Simulation summary

With GGA-PBEsol, we obtain for InAlPAs (Pmm2) a volume of 24.0 Å³/atom.